DFT results

low quartz (silicon(IV) oxide), zirconium–zirconium complex (ZrSi–ZrSi), net spin 0 μB at charge 0 and 1 μB at charge -1, in a metastable form at charge -1
functional: HSE06
remark: the same atoms are lower as another defect; the pair isn't bound at some charges; one vibration describes it poorly; from an extrapolated curve; such barriers missed their lab check, and real ones can be far lower
Marcus capture barrier (electron capture at charge 0): 0.18 eV

monoclinic hafnium(IV) oxide (space group P2₁/c, #14), titanium–zirconium complex (TiHf–ZrHf), charge -2, spin 1, about C1 symmetry, nucleus: Ti with 7 O at 2.14 to 2.34 Å, part of the defect and with the most spin
functional: HSE06
remark: transition-metal guests' couplings missed their lab check; much of the isotropic part may be the PAW potential's error; the orbital term is left out, and may be large
principal ⁴⁷Ti hyperfine value (smallest in size): 34.4 MHz
principal ⁴⁷Ti hyperfine value (middle in size): 41.1 MHz
principal ⁴⁷Ti hyperfine value (largest in size): 45.9 MHz
core-polarization part of the isotropic ⁴⁷Ti hyperfine coupling: 49.7 MHz

hydroxylated α-Al₂O₃(0001) surface with 5.1 terminal and 5.1 bridging OH groups per nm², surface O atom (bonded to 2 H and Al; donating an H bond to O; 0.1 Å below the adsorbate-free surface's top heavy atom) beside reacted HBr (split into Br (on Al) and H (on O)), coverage 0.73 per nm²
functional: r²SCAN ΔSCF on r²SCAN+rVV10 geometries
remark: its lab check passed, but had no case like this; other products may be lower
core-level O 1s binding energy (from the vacuum level of the adsorbate-free surface, calibrated to one measured line): 539.71 eV
core-level O 1s binding-energy shift (relative to the substrate's own line): 3.19 eV
initial-state part of the O 1s shift (relative to the substrate's own line): 2.04 eV
final-state (screening) part of the O 1s shift (relative to the substrate's own line): 1.15 eV

La₂Si₂O₇ in non-crystalline form, one triplet O2 molecule, at one cell's lowest site, centred 2.35 Å from the nearest atom of the undisturbed glass, closest contact O to O 2.45 Å, at rest
functional: r²SCAN+rVV10
remark: a learned potential made the glass; the search can miss sites where the gas takes an electron or reacts
harmonic wavenumber of the guest with the glass held still (highest mode): 1600 cm-1
harmonic wavenumber of the guest with the glass held still (2nd highest mode): 270 cm-1
harmonic wavenumber of the guest with the glass held still (3rd highest mode): 210 cm-1
harmonic wavenumber of the guest with the glass held still (4th highest mode): 190 cm-1
harmonic wavenumber of the guest with the glass held still (5th highest mode): 160 cm-1
harmonic wavenumber of the guest with the glass held still (6th highest mode): 130 cm-1

0.25 ML O(hcp)/Ru(0001)-(2×2), Br atom (bonded to Ti, and to Ru of the surface) of intact adsorbed TiBr4, coverage 0.99 per nm²
functional: PBEsol ΔSCF on r²SCAN+rVV10 geometries
remark: its lab check passed, but had no case like this; partly dissociated, with a bond stretched by over 18%; at best metastable, as a reacted form is lower; a bond of the surface opens
core-level Br 3d5/2 binding energy (from the Fermi level, calibrated to one measured line): 68.81 eV

4H-SiC (space group P63mc), P on C's site next to interstitial C, on the quasi-cubic site of C, net spin 0 μB at charge +3 and 1 μB at charge +2, in a metastable form at charge +3
functional: DD-r²SCAN
remark: it has rearranged away from the named sites; the pair isn't bound at some charges; the carrier changes its orbital on the way; one vibration describes it poorly; such barriers missed their lab check, and real ones can be far lower
Marcus capture barrier (electron capture at charge +3): 1.74 eV
classical capture barrier from the configuration-coordinate curves (hole capture at charge +2): 0.07 eV
Marcus capture barrier (hole capture at charge +2): 0.03 eV

unpassivated silicon (100) in the p(2×2) tilted-dimer structure, C atom (in C6H16NSi; bonded to H, 2 C and N; one of 2 alike) of reacted SiH3(NiPr2) (split into C6H16NSi (on Si) and H (on Si)), coverage 0.85 per nm²
functional: HSE06 ΔSCF on r²SCAN+rVV10 geometries
remark: not checked against measurements; other products may be lower
core-level C 1s binding-energy shift (relative to C bonded to H, N and 2 C in gaseous SiH3(NiPr2)): 0.00 eV

interstitial O atom just below the stepped (211) surface of iridium, the most weakly bound atom of an adsorbed layer of 15.1 O atoms/nm² (11 per cell), with the others left on the surface, most stable site 2.15 to 4.3 Å deep
functional: RPBE on rescaled rev-vdW-DF2 geometries
remark: the same calculation in rev-vdW-DF2 missed its lab check on pure metals
energy relative to O on the surface: 2.05 eV

non-crystalline In–Ga–Zn oxide with [In]:[Ga]:[Zn] = 1:2:1, O atom (bonded to 2 Ga and 1 Zn; 2.95 Å from the defect) at interstitial H (charge +1; as a hydroxyl; nearest metals Ga at 2.5 Å, In at 2.7 Å, In at 3.0 Å, Zn at 3.0 Å and Ga at 3.1 Å)
functional: HSE06 on r²SCAN geometries
remark: such values missed their lab check; a learned potential made the glass
quadrupole coupling C_Q of ¹⁷O: 5.09 MHz

the reaction Rh(EtCp)(cod)* + O* → Rh(cod)* + cyclo[C(CH2CH3)(O)CHCHCHCH]* on Rh(111) precovered with 7.6 O per nm², 1.57 nm² cell, cod: 1,5-cyclooctadiene
functional: harmonic transition-state theory on RPBE//rev-vdW-DF2
remark: includes a transfer of charge that depends on the cell, and is probably overstated; the layer has a lower arrangement that the search missed; the barrier may be too high, as the path starts above the reactants' lowest state; the layer rearranges into a higher form than its reference, and a lower one may exist; the search may have missed a lower arrangement of the layer; the barrier may be too low, as DFT didn't follow the whole path; a lower path may have been missed; DFT didn't follow the whole path; may be too fast, as any rise to the separated fragments isn't counted
log10 of the forward rate constant in s⁻¹ (200 °C, per site at unit coverages): -11.5
log10 of the forward rate constant in s⁻¹ (300 °C, per site at unit coverages): -7.3
log10 of the forward rate constant in s⁻¹ (400 °C, per site at unit coverages): -4.3